compound & space group & method & result & experimental value \\
\hline
GeSiAsH & Pnma, No. 62 & r2SCAN+D4 & closest approach in energy of the top valence band to the next lower band around the VBM 0.00 eV; m$_h$* along the lightest direction 0.13 m_0; maximum eigenvalue of the hole effective-mass tensor 7.82 m_0; splitting between the top two valence bands at the VBM 0.06 eV; mean conduction-band effective mass parallel to the layers 0.25 m_0 & - \\
MoP$_2$Se$_2$ & P6$_3$/mmc, No. 194 & r2SCAN+D4 & closest approach in energy of the top valence band to the next lower band around the VBM 0.02 eV; m$_h$* along the lightest direction 0.77 m_0; maximum eigenvalue of the hole effective-mass tensor 1.02 m_0; splitting between the top two valence bands at the VBM 0.34 eV; mean conduction-band effective mass parallel to the layers 0.29 m_0 & - \\
CdSb2Br2 & P-3m1 & r2SCAN+D4 & closest approach in energy of the top valence band to the next lower band around the VBM 0.00 eV; m$_h$* along the lightest direction 0.25 m_0; splitting between the top two valence bands at the VBM 0.00 eV; average in-plane m$_h$* 0.25 m_0 & - \\
CdSbBr$_2$ & P$\bar{3}$m1, No. 164 & r2SCAN+D4 & closest approach in energy of the top valence band to the next lower band around the VBM 0.00 eV; m$_h$* along the lightest direction 0.25 m_0; splitting between the top two valence bands at the VBM 0.00 eV; average in-plane m$_h$* 0.25 m_0 & - \\
Ge$_3$Te$_2$Se & P3m1, No. 156 & r2SCAN+D4 & closest approach in energy of the top valence band to the next lower band around the VBM 0.43 eV; m$_h$* along the lightest direction 0.27 m_0; maximum eigenvalue of the hole effective-mass tensor 0.85 m_0; splitting between the top two valence bands at the VBM 0.57 eV; N$_v$*K* (electrons) 8.8 & - \\
Ga2PSCl & Pmn21 & r2SCAN+D4 & closest approach in energy of the top valence band to the next lower band around the VBM 0.32 eV; m$_h$* along the lightest direction 0.16 m_0; splitting between the top two valence bands at the VBM 0.50 eV; average in-plane m$_h$* 0.26 m_0; magnitude of the exchange splitting of the conduction band edge 0.00 eV; abs(E$_v$↑ − E$_v$↓) 0.00 eV & - \\
zinc-blende CdSe & - & r2SCAN+D4 & closest approach in energy of the top valence band to the next lower band around the VBM 0.00 eV; m$_h$* along the lightest direction 0.76 m_0; maximum eigenvalue of the hole effective-mass tensor 0.76 m_0; splitting between the top two valence bands at the VBM 0.00 eV & CdSe (P63mc): hole mass 0.6 m_e \\
α-GeTe & - & r2SCAN+D4 & closest approach in energy of the top valence band to the next lower band around the VBM 1.49 eV; m$_h$* along the lightest direction 0.19 m_0; maximum eigenvalue of the hole effective-mass tensor 0.26 m_0; splitting between the top two valence bands at the VBM 1.65 eV; mean conduction-band effective mass parallel to the layers 0.36 m_0 & hole mass 0.3 m_e (2e+20 carriers per cm³, density-of-states) \\